crystal & space group & theory & result \\
\hline
AuBaLaS3 & #63 & r2SCAN+rVV10 & ratio of bulk modulus to shear modulus 2.21; longitudinal wave velocity 3.78 km/s; transverse wave speed c_T 2.01 km/s; average sound velocity 2.24 km/s; Θ_D 227 K; minimal lattice thermal conductivity (k_min) 0.50 W/(m K) \\
C3H5CuIN3S & #14 & r2SCAN+rVV10 & average volume of copper atoms by Bader partitioning 14.4 Å3; average volume of carbon atoms by Bader partitioning 8.7 Å3; average volume of nitrogen atoms by Bader partitioning 13.4 Å3; average volume of hydrogen atoms by Bader partitioning 5.7 Å3; average volume of sulfur atoms by Bader partitioning 25.2 Å3; average volume of iodine atoms by Bader partitioning 45.4 Å3 \\